First-principles data

r²SCAN+rVV10 gives Mo$_{2}$SeS$_{3}$ (P3m1, No. 156) a thermal pressure at 300 K (a) of 1.8 MPa/K, a thermal pressure at 300 K (b) of 1.8 MPa/K and a thermal pressure at 300 K (c) of 0.60 MPa/K.